Calculated properties

Task: estimate the PBE+D3(BJ) result for ZrHfS$_2$Se$_2$ (P3m1) (+2.4% (0001) biaxial strain).
Answer: lattice strain Δd/d$_0$ of the (0001) planes -1.027 %

Q: What does PBE+D3(BJ) give for PtTaS$_2$Se$_2$ (P-3m1) (+0.5% (0001) biaxial strain)?
A: The lattice strain Δd/d$_0$ of the (0001) planes is -0.471 %.

Q: What does PBE+D3(BJ) give for ordered W$_{0.5}$Mo$_{0.5}$S$_2$ (P-3m1) (-3% (0001) biaxial strain)?
A: The lattice strain Δd/d$_0$ of the (0001) planes is 1.037 %.

Q: What does PBEsol give for CoNi4Cu5 (P-6m2) (-1.5% biaxial strain in the (0001) plane) (remark: doubtful)?
A: The lattice strain Δd/d$_0$ of the (0001) planes is 0.896 %.